{"formula": "Li3SbSe4", "sg": "Pmn21", "xc": "r2SCANh", "atomic volume [Å3/atom]": 25}
{"formula": "SrCaPd", "sg": "P21/c", "xc": "DFT-r2SCAN", "formation energy [eV per atom]": -0.5}
{"formula": "Fe2MnSi", "sg": "Fm-3m", "xc": "DFT-PBEsol", "maximum spin polarization of the phonon-limited current over all directions [%]": 0.00, "abs(mean current spin polarization), e–ph scattering only [%]": 0.00, "phonon-limited resistivity along the most conductive direction at 300 K [μΩ·cm]": 65.37}
{"formula": "La5Hg2", "sg": "C2/c", "xc": "DFT-r2SCAN", "mass density [g/cc]": 7.96, "formation energy with respect to competing phases [meV per atom]": 29, "cohesive energy [eV per atom]": 3.28, "total density of states (TDOS) at EF [per eV per atom]": 0.99}
{"formula": "RbAlO2", "sg": "Fd-3m", "xc": "DFT-HSE06", "calculated electronic band gap [eV]": 5.1}
{"formula": "HfZnAl2", "sg": "P4/mmm", "xc": "r2SCAN+rVV10", "mass density [g/cc]": 7.62, "formation energy with respect to competing phases [meV per atom]": -11, "cohesive energy [eV per atom]": 4.39, "total density of states (TDOS) at EF [per eV per atom]": 0.24}
{"formula": "La3BiO6", "sg": "R-3", "xc": "DFT-HSE06", "calculated smallest valence-to-conduction band separation at the same k-point [eV]": 3.97, "calculated fundamental gap including spin–orbit effects [eV]": 3.49}
{"formula": "SrTi2As2O", "sg": "P4/mmm", "xc": "DFT-r2SCAN", "bulk modulus B0 [GPa]": 77}